Compound; Symmetry; Case; Method; Result; experimental value
ordered Bi2Te1.5Se1.5; -; nanosheet; DFT-PBE; "lattice constant a 4.299 Å; lattice constant b 7.454 Å; height between the outermost atoms 7.443 Å"; -
ZrSnS2Se2; P3m1; -; rev-vdW-DF2; "lattice constant a 3.740 Å; lattice constant c 23.99 Å"; -
tetragonal ordered Sn0.2Si0.3Ge0.5; I-4m2, tetragonal; -; DFT-PBEsol; "lattice constant a 4.072 Å; lattice constant c 28.99 Å"; -
B1 AlN; -; N-site S (S_N), 1 out of 27; DFT-PBE; "lattice constant a 4.127 Å; mean distance from the doped site to its 6 nearest neighbours 2.241 Å; change in volume per atom 3.759 %"; -
CsCl-type AuY; -; -; DFT-PBE; "lattice constant a 3.603 Å; density 10.15 g/cm³; mean distance to the nearest neighbour 3.121 Å; shortest distance between two atoms 3.121 Å"; a = 3.559 Å (CsCl type, 298 K)
CaCl2-type TiO2; -; -1.2% biaxial strain in the (100) plane; DFT-PBEsol; "lattice constant a 4.539 Å; lattice constant b 4.664 Å; lattice constant c 2.907 Å"; -
NiAs-type BiPt; -; -; DFT-PBEsol; "lattice constant a 4.363 Å; lattice constant c 5.483 Å; density 14.84 g/cm³; mean distance to the nearest neighbour 2.805 Å; shortest distance between two atoms 2.742 Å"; a = 4.315, c = 5.49 Å (NiAs type)
orthorhombic BiSrBa; Imm2, orthorhombic; -; DFT-PBEsol; "lattice constant a 5.131 Å; lattice constant b 5.180 Å; lattice constant c 18.39 Å; density 5.896 g/cm³; mean distance to the nearest neighbour 3.478 Å; shortest distance between two atoms 3.439 Å"; -
tetragonal WGeSi; I4mm, tetragonal; -; DFT-PBE; "lattice constant a 3.286 Å; lattice constant c 8.078 Å; density 10.83 g/cm³; mean distance to the nearest neighbour 2.645 Å; shortest distance between two atoms 2.642 Å"; -
triclinic ordered GaTe0.75S0.25; P1, triclinic; Ga-site Si (Si_Ga) (site 4 of 4), 1 out of 16; r2SCAN+D3(BJ); "lattice constant a 3.967 Å; lattice constant b 6.812 Å; lattice constant c 8.613 Å; mean distance from the doped site to its 4 nearest neighbours 2.529 Å; change in volume per atom -0.371 %"; -
monoclinic ordered Sn0.25Ge0.25Si0.5O2; Pm, monoclinic; Sn-site Bi (Bi_Sn), 1 out of 4; DFT-PBEsol; "lattice constant a 4.376 Å; lattice constant b 2.882 Å; lattice constant c 8.987 Å; mean distance from the doped site to its 6 nearest neighbours 2.146 Å; change in volume per atom 1.794 %"; -
tetragonal Ni3Pt2Co3; P-4m2, tetragonal; Ni-site Cu (Cu_Ni) (next to 4 Co, 4 Ni and 4 Pt), 8.33% Cu-doped, under +0.8% (001) epitaxial strain; DFT (LDA); "lattice constant a 3.598 Å; lattice constant c 7.067 Å; mean distance from the doped site to its 12 nearest neighbours 2.552 Å; change in volume per atom 0.104 %"; -
V2SbTeS; P21/m; Fe substituting for V (6-fold site), 25% Fe; DFT-PBEsol; "lattice constant a 6.403 Å; lattice constant b 3.343 Å; lattice constant c 9.288 Å; mean distance from the doped site to its 6 nearest neighbours 2.513 Å; change in volume per atom 1.742 %"; -
InH2F; P4/mmm; -; DFT-PBE; "lattice constant a 3.791 Å; lattice constant c 4.340 Å"; -
trigonal Sc2CS; P3m1, trigonal; -; DFT-PBEsol; "lattice constant a 3.762 Å; lattice constant c 6.323 Å; density 2.872 g/cm³; mean distance to the nearest neighbour 2.192 Å; shortest distance between two atoms 2.039 Å"; -
CuSb2GaTe5; P3m1; I substituting for Te (site 5 of 5), 1 in 20; PBE+D3(BJ); "lattice constant a 4.135 Å; lattice constant c 16.48 Å; mean distance from the doped site to its 3 nearest neighbours 3.164 Å; change in volume per atom 1.314 %"; -
rhombohedral Al3Mo3Ti; R3, rhombohedral; -; DFT (LDA); "lattice constant a 11.64 Å; lattice constant c 2.680 Å"; -
monoclinic Ag6CuLiO4; C2, monoclinic; O-site N (N_O), 1 out of 8; DFT-PBE; "lattice constant a 8.443 Å; lattice constant b 9.832 Å; lattice constant c 5.785 Å; mean distance from the doped site to its 5 nearest neighbours 2.080 Å; change in volume per atom 0.162 %"; -
cubic Laves phase Ir2Sr; -; -; DFT-PBE; lattice constant a 7.751 Å; a = 7.7 Å (C15)
B1 NaF; -; Na-site Pb (Pb_Na), 1 out of 16; DFT-PBEsol; "lattice constant a 4.730 Å; mean distance from the doped site to its 6 nearest neighbours 2.530 Å; change in volume per atom 6.784 %"; -
CoAg; R-3m; -; DFT-PBEsol; "lattice constant a 2.670 Å; lattice constant c 13.36 Å; density 10.07 g/cm³; mean distance to the nearest neighbour 2.670 Å; shortest distance between two atoms 2.670 Å"; -
C49-TiSi2; -; Si-site Ge (Ge_Si) (12-fold site), 5% Ge substitution; DFT-PBEsol; "lattice constant a 3.523 Å; lattice constant b 13.40 Å; lattice constant c 3.561 Å; mean distance from the doped site to its 12 nearest neighbours 2.772 Å; change in volume per atom 0.634 %"; -
tetragonal YOCl; P4/nmm; Sr substituting for Y, 1 in 8; DFT (r2SCAN); "lattice constant a 3.892 Å; lattice constant c 6.864 Å; mean distance from the doped site to its 4 nearest neighbours 2.495 Å; change in volume per atom 2.532 %"; -
orthorhombic GaB5As6; Pmm2, #25; substitutional Zn on the B site (site 3 of 3), 1 in 10; DFT (r2SCAN); "lattice constant a 3.478 Å; lattice constant b 10.65 Å; lattice constant c 5.055 Å; mean distance from the doped site to its 4 nearest neighbours 2.347 Å; change in volume per atom 3.907 %"; -